DFT results

We ran r2SCAN0 on cubic CaCF6 [Fm-3m] (no spin) and found that its ΔH_f is -2.15 eV atom⁻¹. When half-Heusler SnPtMn [F-43m] is calculated with DFT-r2SCAN, the ΔH_f is -0.55 eV atom⁻¹. When trigonal LaLi3P2 [P-3m1] is calculated with DFT-r2SCAN, the ΔH_f is -1.16 eV atom⁻¹. We ran r2SCAN+U on monoclinic V2P3O10 [P21/m] and found that its ΔH_f is -2.49 eV atom⁻¹. When trigonal Mg3Ca4Sr2Ba3Si6O24 [P3] is calculated with DFT-r2SCAN, the ΔH_f is -3.26 eV atom⁻¹. We ran DFT-r2SCAN on ScMg11Cd [C2/m] and found that its ΔH_f is 0.01 eV atom⁻¹. When tetragonal ZnCdTe2 [I-42d] is calculated with DFT-HSE06, the ΔH_f is -0.60 eV atom⁻¹. When orthorhombic TiMg16Sr7O24 [Fmm2] is calculated with DFT-r2SCAN, the ΔH_f is -2.84 eV atom⁻¹. When rhombohedral Al4Ti2C5 [R-3m] is calculated with DFT-r2SCAN, the ΔH_f is -0.42 eV atom⁻¹. When Cd5Se4S [P3m1] is calculated with DFT-r2SCAN, the ΔH_f is -0.77 eV atom⁻¹. When Hf2Si (I4/mcm) is measured, the formation enthalpy is -190 kJ/mol (298 K). We ran DFT-r2SCAN on tetragonal dihafnium silicide [I4/mcm] and found that its ΔH_f is -0.79 eV atom⁻¹. Experiment gives MgSeO4 (phase not stated) a formation enthalpy of -1.673 eV/atom (298 K). When orthorhombic magnesium selenate [Pnma] is calculated with DFT-r2SCAN, the ΔH_f is -1.57 eV atom⁻¹. Experiment gives UO3 (Pm-3m) a formation enthalpy of -1213.7 kJ/mol (δ, powder, 298.15 K, solution calorimetry). We ran DFT-r2SCAN on cubic uranic oxide [Pm-3m] and found that its ΔH_f is -3.22 eV atom⁻¹. When rhombohedral Au31NaS16 [R-3m] is calculated with B3LYP, the ΔH_f is -0.31 eV atom⁻¹. When triclinic P2S7 [P-1] is calculated with r2SCAN+rVV10, the ΔH_f is -0.17 eV atom⁻¹. We ran DFT-r2SCAN on monoclinic NbBa2N3 [C2/c] and found that its ΔH_f is -1.26 eV atom⁻¹. We ran r2SCANh on tetragonal Sn4Cd8TiGe3P16 [I-4] and found that its ΔH_f is -0.21 eV atom⁻¹. When tetragonal In2Ni [I4/mmm] is calculated with DFT-r2SCAN, the ΔH_f is -0.19 eV atom⁻¹. We ran DFT-r2SCAN on Ge3Si13 [P1] and found that its ΔH_f is 0.01 eV atom⁻¹. We ran DFT-r2SCAN on trigonal ZnMg2O3 [P-3m1] and found that its ΔH_f is -2.51 eV atom⁻¹. We ran DFT-r2SCAN on trigonal GaRh2Li3 [P-3m1] and found that its ΔH_f is -0.34 eV atom⁻¹. We ran DFT-r2SCAN on trigonal CdCuLaAs2 [P3m1] and found that its ΔH_f is -0.81 eV atom⁻¹. When tetragonal GaRhSc2 [P4/mmm] is calculated with r2SCAN+rVV10, the ΔH_f is -0.86 eV atom⁻¹. We ran DFT-r2SCAN on rhombohedral NbZrC2 [R-3m] and found that its ΔH_f is -0.84 eV atom⁻¹.